First-principles data

Formula; Functional; Remark; Calculated E_gap (incl. tail states) [eV]
Si0.57Sc0.29Y0.14Ox glass; HSE06; a learned potential made the glass; 5.767
Si-Y-Al-O-N glass (cation ratio Si:Y:Al = 54:34:12, N/(N+O) = 0.27); r2SCAN; a learned potential made the glass; 3.669
amorphous Si51Al39Ti10 oxide; HSE06; a learned potential made the glass; 4.260
amorphous Si69Y31 oxynitride with 29% N; HSE06; a learned potential made the glass; 4.666
Si0.7Al0.23Ti0.07Ox glass; HSE06; a learned potential made the glass; 4.896
Al0.43Si0.39Y0.18Ox glass; HSE06; a learned potential made the glass; 5.831
Mg0.54Al0.36Si0.1Ox glass; HSE06; a learned potential made the glass; 4.889
Y0.45Si0.43Mg0.12Ox glass; HSE06; a learned potential made the glass; 5.453
Sr0.41Si0.38Al0.21Ox glass; r2SCAN; a learned potential made the glass; 4.140
amorphous La56Si35Ti9 oxide; HSE06; a learned potential made the glass; 5.085
Si0.66La0.34Ox glass; r2SCAN; a learned potential made the glass; 4.556
Si0.56Ta0.44Ox glass; HSE06; a learned potential made the glass; 5.300
Si-Al-O-N glass (cation ratio Si:Al = 76:24, N/(N+O) = 0.32); HSE06; a learned potential made the glass; 4.915
amorphous Si50Y41Al9 oxide; HSE06; a learned potential made the glass; 5.677
Ta-Si-Mg-O-N glass (cation ratio Ta:Si:Mg = 45:37:18, N/(N+O) = 0.26); HSE06; a learned potential made the glass; 3.717
Al0.51Y0.3Si0.19Ox glass; r2SCAN; a learned potential made the glass; 4.467